Simulation summary

According to HSE06, a magnesium–niobium defect pair (Mg_{Hf}–Nb_{Hf}) in m-HfO₂ (in its lowest form at each charge) (remark: not checked against measurements) has a hydrostatic strain-induced shift in formation energy for charge state q = -1 at ΔV/V = -1.5%, with E_F at the valence band maximum of -64 meV, a hydrostatic strain-induced shift in formation energy for charge state q = -1 at ΔV/V = +1.5%, with E_F at the valence band maximum of 73 meV, an E_form(ε_biax = -2%) − E_form(ε_biax = 0), (001) plane, q = -1, E_F = E_V of -103 meV, an E_form(ε_biax = +2%) − E_form(ε_biax = 0), (001) plane, q = -1, E_F = E_V of 62 meV, a change in defect formation energy at -1% strain under uniaxial stress along [100], charge state -1, Fermi level at the VBM of 19 meV and a change in defect formation energy at +1% strain under uniaxial stress along [100], charge state -1, Fermi level at the VBM of -18 meV.

According to HSE06, bismuth at the aluminum position in rhombohedral LaAlO₃ (space group R3̄c) (in its lowest form at each charge) (remark: rough, as the host's stress is far from linear; not checked against measurements) has a change in defect formation energy at -1.5% volumetric strain under hydrostatic deformation, charge state 0 of 588 meV, a change in defect formation energy at +1.5% volumetric strain under hydrostatic deformation, charge state 0 of -576 meV, a ΔE_form (+2% biaxial strain, (001) plane, q = 0) of -1454 meV and a strain-induced shift in formation energy for charge state q = 0, uniaxial stress along [100], ε = -1% of 205 meV.